Within HSE06 on r2SCAN geometries, an In atom (bonded to 5 O; 2.69 Å from the defect) at interstitial H (charge +1; as a hydroxyl; nearest metals In at 2.5 Å, In at 2.7 Å, In at 2.7 Å, Zn at 2.7 Å and Ga at 2.7 Å) in amorphous InGaZnO₄ quenched at 3 K/ps (remark: such values missed their lab check, which had only other elements; a learned potential made the glass) is found to have a quadrupole coupling constant C_Q of ¹¹⁵In of 390 MHz.